Computed values

Q: What does DFT-r2SCAN give for Sr2IrBiO6 [P-1] (remark: not the ground state; doubtful)?
A: The mean density of states in a window of roughly ±0.4 eV centred on E_F is 0.306 states/eV per atom, the spin polarization near the Fermi level is -70.38 %, the polycrystalline shear modulus in the Voigt-Reuss-Hill approximation is 36.10 GPa, the isotropic Young's modulus in the Voigt–Reuss–Hill (VRH) scheme is 99.32 GPa, the highest zone-center phonon frequency of the computed cell is 661.3 1/cm and the highest spin moment of any atom is 0.976 Bohr magnetons.

Task: estimate the DFT-PBEsol result for a neutral Ge-on-Si antisite defect (site 1 of 7) in ordered Ge1.5Si3.5C [P3m1] (36-atom cell).
Answer: mean density of states in a window of roughly ±0.4 eV centred on E_F 0.133 states/eV per atom

Q: What does PET-MAD-S 1.6 (machine-learned potential) give for a P substitutional on Te (site 1 of 2) in Sc4AsTe3 [I4/mmm] (1 in 12)?
A: The energy of substitution is -0.72 eV.

Task: estimate the DFT-HSE06 result for an Ag substitutional on Ca in CaCdC2O6 [R-3] (1 in 4).
Answer: theoretical largest gap near E_F 3.854 eV, theoretical E_gap (HOMO-LUMO) 1.121 eV, net magnetic moment of the simulation cell (spin only) 1 Bohr magnetons and highest spin moment of any atom 0.536 Bohr magnetons

Task: estimate the r²SCAN+SOC result for the (101) surface of Hf2TiGe2 [P4/mbm] (9.8 Å film).
Answer: mean density of states in a window of roughly ±0.2 eV centred on E_F 0.874 states/eV per atom

Q: What does rVV10 give for a sheet of Mg2Ga2S5 [P-3m1] (1 layer)?
A: The ionization energy is 5.69 eV.

Q: What does DFT-r2SCAN give for the SrZnRhSn2 (100) surface [P4/nmm] (6.9 Å film)?
A: The average distance from each atom to its closest neighbor is 2.778 Å, the slab thickness d between the centres of the outermost atoms is 4.821 Å and the minimum atomic pair distance r_min is 2.586 Å.

Task: estimate the PBEsol+D3(BJ) result for Cs2RbI3Br6 [C2/m] (remark: doubtful: it includes the strain energy of another functional's geometry).
Answer: mixing energy relative to CsIBr2 and RbIBr2 in the R-3m structure 0.253 meV atom⁻¹

Task: estimate the AM05 result for the (001) surface of MgRuO4 [P2/c] (10.1 Å film).
Answer: workfunction 5.48 eV

Task: estimate the DFT (LDA) result for a Sb substitutional on Sn in Co4Ga3Sn [R-3m] (1 in 4) (remark: doubtful).
Answer: net magnetic moment of the simulation cell (spin only) 6.302 Bohr magnetons

Task: estimate the DFT-PBEsol result for the CaMg3 (10-11) surface [P63/mmc] (3.9 Å film) (remark: doubtful).
Answer: mean density of states in a window of roughly ±0.2 eV centred on E_F 0.798 states/eV per atom

Q: What does PET-OMAD-S (machine-learned potential) give for Pb3Sn2SeTe4 [I4/mmm]?
A: The bulk elastic modulus is 41 GPa.

Task: estimate the optB88-vdW result for a neutral vacancy on the Au sublattice in Mg2AuAg [P4/mmm] (32-atom cell).
Answer: mean density of states in a window of roughly ±0.4 eV centred on E_F 0.272 states/eV per atom

Q: What does DFT-PBEsol give for a (11-20)-cut slab of Pt2Al3 (about 8 Å thick, with Cu for the outermost Al)?
A: The mean density of states in a window of roughly ±0.2 eV centred on E_F is 0.434 states/eV per atom.

Task: estimate the DFT-HSE06 result for a neutral vacancy on the Ni sublattice in Na2NiVF7 [Imma] (44-atom cell) (remark: not the ground state).
Answer: theoretical E_gap (HOMO-LUMO) 0.047 eV, net magnetic moment of the simulation cell (spin only) 12 Bohr magnetons and highest spin moment of any atom 1.794 Bohr magnetons

Q: What does DFT-PBEsol give for a Hf substitutional on W (site 2 of 2) in W4Mo3C7 [P-6m2] (25% Hf)?
A: The mean density of states in a window of roughly ±0.4 eV centred on E_F is 0.326 states/eV per atom.